Computed values

Formula & Symmetry & Theory & Nearest neighbours (Mn–Ga) [Å] & Nearest neighbours (Ga–Ga) [Å] & Nearest neighbours (Ti–Ga) [Å] \\
\hline
tetragonal TiMnGa$_5$ & P4/mmm & r2SCAN meta-GGA & 2.49 & 2.80 & 2.80 \\